Calculated properties

VSi2 on AlAs(001) was studied in DFT (r2SCAN), where its interface energy equals 1.95 J/m².

TaRu on top of ZnTe(110) was studied in DFT (r2SCAN), where its interface energy equals 0.75 J/m².

IrSi on top of GaAs(001) was studied in DFT (r2SCAN), where its interface energy equals 1.51 J/m².

Within DFT (r2SCAN), Nb₃In on top of GaSb(001) is found to have an interface energy of 0.31 J/m².

ScPd on top of AlN(0001̄) was studied in DFT (r2SCAN), where its interface energy equals 1.47 J/m².

Within DFT (r2SCAN), Rh on β-Ga2O3(-201) is found to have an interface energy of 2.28 J/m².

Er on Si(001) was studied in DFT (r2SCAN), where its interface energy equals -1.82 J/m².

PtBi₂ on top of Si(110) was studied in DFT (r2SCAN), where its interface energy equals 0.59 J/m².